Calculated properties

| Formula | Space group | System | Method | Result |
|---|---|---|---|---|
| Si10 Ta1 V2 W2 | No. 139 | Mo dopant on a W site (Mo_W), doped with 25% molybdenum | HSE06 | near-Fermi-level density of states (DOS, window half-width ≈ 0.4 eV) 0.228 states/eV per atom |
| Au4 Ga3 In1 La2 | No. 115 | neutral Au vacancy (V_Au) (site 3 of 3), 30-site supercell | PBEsol | near-Fermi-level density of states (DOS, window half-width ≈ 0.4 eV) 0.571 states/eV per atom |
| La8 Pt2 Ru3 | No. 2 | neutral Pt on the La site (Pt_La) (next to 2 Pt and 2 Ru), 26-site supercell | HSE06 | near-Fermi-level density of states (DOS, window half-width ≈ 0.4 eV) 0.560 states/eV per atom |
| C7 Mo2 Ti5 | No. 166 | - | PBEsol | near-Fermi-level density of states (DOS, window half-width ≈ 0.4 eV) 0.286 states/eV per atom; arithmetic mean of the Voigt and Reuss shear moduli 187.9 GPa; Hill Young's modulus EH 464.5 GPa; c11 554.8 GPa; c12 142.3 GPa; c13 181.8 GPa |